underdense amorphous InGaZnO₄ of density 5.24 g/cm³, O atom (bonded to 2 In and 2 Zn; 3.04 Å from the defect) at an O vacancy (charge 0; the missing O was bonded to 1 In, 1 Ga and 1 Zn; nearest metals In at 1.4 Å, Ga at 1.4 Å, Zn at 2.6 Å, Zn at 3.4 Å and Zn at 3.5 Å) | HSE06 on r²SCAN geometries (remark: such values missed their lab check; a learned potential made the glass) | ¹⁷O quadrupole coupling C_Q (eQV_zz/h) 3.94 MHz
tetragonal (P4mm) PbTiO₃(001) sandwiched between SrO-terminated SrRuO₃(001) electrodes under short-circuit conditions, 17 cation layers, TiO₂-terminated, cubic perovskite SrRuO₃ strained to match the film, abrupt interfaces, single domain | spin-polarized r²SCAN+rVV10 on geometries relaxed without spin (remark: the same calculation in r2SCAN+rVV10 missed its lab check; sensitive to spin; carriers spilled into the film in r2SCAN+rVV10, so barriers and fields reflect a pinned band edge, not the interface; includes any change in the interface's bonding) | change in the interfacial barrier E_C − E_F on ferroelectric switching (P away from minus toward the electrode) 1.29 eV
amorphous SiO₂ with a surface fluorine concentration of 4.1 at./nm², band of the Si-F stretch of F bonded to Si (mixed with the motion of the slab's own bonds; 4 modes per cell), A_cell = 1.5 nm² | rev-vdW-DF2 (remark: not checked against measurements; one small patch, and a learned potential made the glass) | infrared intensity per cell for polarization perpendicular to the surface 160 km/mol
5-atom tungsten cluster on the (0001) surface of titanium, lowest-energy structure found, unreacted with the surface | DFT-PBEsol (remark: the same calculation in r2SCAN+rVV10 missed its lab check; the program warned about an electronic state; the slab's magnetism may be an artefact) | formation energy per atom relative to the bulk metal 1.40 eV | binding energy per atom relative to free atoms (positive = bound) 7.75 eV